DFT results

r2SCAN run on rhombohedral In₄NAs₂Sb in R3m finished: lattice constant a = 4.196 Å, lattice constant c = 41.81 Å
rVV10 run on tetragonal PbO in P4/nmm, Ta_Pb, 5% Ta finished: lattice constant a = 4.093 Å, lattice constant c = 4.870 Å, mean distance from the doped site to its 4 nearest neighbours = 1.968 Å, change in volume per atom = -1.825 %
r2SCAN run on cubic MgNi₄Sb in F4̄3m finished: lattice constant a = 6.806 Å
r²SCAN+rVV10 run on CdI2-type SiS₂, Ni_Si, 1 in 9 finished: lattice constant a = 3.274 Å, lattice constant c = 5.848 Å, mean distance from the doped site to its 6 nearest neighbours = 2.275 Å, change in volume per atom = -0.841 %
r2SCAN run on hexagonal Ti₂ZnAl₃ in P6₃/mmc finished: lattice constant a = 5.144 Å, lattice constant c = 8.094 Å
r2SCAN run on monoclinic SnSi₃C₂Ge₂ in C2, Ga_Si (site 1 of 2), 1 in 18 finished: lattice constant a = 11.10 Å, lattice constant b = 5.104 Å, lattice constant c = 5.170 Å, mean distance from the doped site to its 2 nearest neighbours = 2.052 Å, change in volume per atom = 0.596 %
r2SCAN run on rhombohedral perovskite LaNiO₃, vanadium atom occupying a nickel lattice site, 25% V finished: lattice constant a = 5.521 Å, lattice constant c = 13.24 Å, mean distance from the doped site to its 6 nearest neighbours = 1.878 Å, change in volume per atom = 3.386 %
r2SCAN run on Cu2ZnSnSe4 in I-42m, Ir substituting for Cu, 1 in 8 finished: lattice constant a = 5.718 Å, lattice constant c = 11.41 Å, mean distance from the doped site to its 4 nearest neighbours = 2.410 Å, change in volume per atom = 0.895 %
r2SCAN run on trigonal Pd₆Ge₂S in P31m finished: lattice constant a = 6.876 Å, lattice constant c = 3.286 Å
HSE06 run on monoclinic Sr₅N₂Se₂ in C2/m finished: lattice constant a = 14.19 Å, lattice constant b = 5.035 Å, lattice constant c = 8.097 Å, density = 4.367 g/cm³, mean distance to the nearest neighbour = 2.672 Å, β of the conventional cell = 124.9 °
r2SCAN run on orthorhombic Ta₃Co₄Ge₂Si₂ in Immm finished: lattice constant a = 3.710 Å, lattice constant b = 6.357 Å, lattice constant c = 12.29 Å, density = 11.23 g/cm³, mean distance to the nearest neighbour = 2.391 Å, mean distance from Ta to its 6 nearest neighbours = 2.676 Å
r²SCAN+D3(BJ) run on monoclinic HfPt₄S₄Se₆ in Cm, Te_Se (site 3 of 6), 1 in 12 finished: lattice constant a = 31.07 Å, lattice constant b = 3.660 Å, lattice constant c = 5.742 Å, mean distance from the doped site to its 3 nearest neighbours = 2.628 Å, change in volume per atom = 0.978 %